DFT results

r²SCAN gives monoclinic Zr3MoN5 (space group P2/m) a net magnetic moment of 0.0 μB/atom. HSE06 gives orthorhombic V2HF3 (space group Amm2) a computed band gap of 3.8 eV. r2SCAN+rVV10 gives trigonal Ag3As2 (space group P-3m1) a density of 8.01 g/cm³, an energy above competing phases of 258 meV/atom, a cohesive energy of 2.87 eV/atom and a states at Fermi level of 0.45 per eV per atom. r2SCAN+rVV10 predicts that Ag5SbPON (space group P1) has a volume of 17 Å³/atom. GGA-PBEsol predicts that the (01-13) facet of trigonal Nb4Mn6NiBe (space group P-3m1) (without spin polarization) has a surface energy of 3.2 J/m2. r²SCAN gives tetragonal LaMnSi (space group P4/nmm) a volume of 22 Å³/atom. r²SCAN predicts that the (1-10) facet of triclinic Bi2FeO5 (space group P1) (remark: may be polar) has a surface energy of 0.5 J/m2. rev-vdW-DF2 gives hexagonal Mg3Sb2S (space group P-6m2) a formation energy of -0.5 eV/atom. r2SCAN+rVV10 gives hexagonal Ac2O2Se (space group P63/mmc) a volume of 23 Å³/atom. r2SCAN+rVV10 predicts that trigonal Sn2Sb2Te5 (space group P-3m1) has a formation energy of -0.2 eV/atom. r²SCAN predicts that orthorhombic Pa2GaAs (space group Cmcm) has a volume of 24 Å³/atom. r²SCAN gives Cu3ZnO4 (space group P-1) a formation energy of -0.9 eV/atom.